{"formula": "intermetallic Pt2PdNi3(11-20) surface", "sg": "P3m1, #156", "case": "5.3 Å film", "xc": "DFT-PBEsol", "electron work function [eV]": 5.03}